Calculated properties

Calculations on a cubic TaN(100)/anti-Ruddlesden–Popper Ca4Bi2O(001) stack with r2SCAN+rVV10 with HSE06 band edges (remark: this method failed a lab check: a barrier's change between two metals on one substrate) yield an n-type Schottky barrier of 0.489 eV and a p-type Schottky barrier of 0.434 eV.
Calculations on Fm-3m CaF2(111) on Fm-3m Mg2Si(111) with r2SCAN+rVV10 with HSE06 band edges yield a VBM of the film relative to the substrate of -7.08 eV and a CBM of the film relative to the substrate of 1.87 eV.
With r2SCAN+rVV10, we obtain for pyrite-type PdAs2(100) on orthorhombic PtGeSe(100), fit 2 a minimum distance across the interface d_min of 2.50 Å and an interfacial dipole of 0.0109 eV.
Calculations on cubic Ir(111) on trigonal SrMg2N2(0001) with r2SCAN+rVV10 yield a minimum distance across the interface d_min of 1.93 Å and an interfacial dipole of 2.52 eV.